Calculations on chlorine interstitial defect in a-Ga-Zn-O, Ga/Zn = 1/5 (site where the -1 charge state is a chloride anion, Cl coordinated to three Zn atoms at 2.38, 2.41 and 2.67 Å, EF at the conduction band edge, with respect to 1/2 Cl2) with DFT (r2SCAN) (remark: a learned potential made the glass; not checked against measurements; one site in one model; includes a lasting rearrangement of the glass) yield a formation energy in charge state -1 of -1.87 eV.
Calculations on a near-interface H_i at the GaN(0001)/HfO2 interface (1.1 Å into the amorphous HfO2 from interface 1, the Ga face, (0001), of GaN against HfO2, bonded to 1 O at charge +1, bonded to 1 Ga + 1 Hf at charge -1, Fermi level at the VBM of GaN, against H2 molecules) with hybrid DFT (HSE06) (remark: one site in one model; the H stays a proton, with its electrons on the stack's own atoms; not checked against measurements) yield a defect formation energy in charge state 0 of 2.31 eV.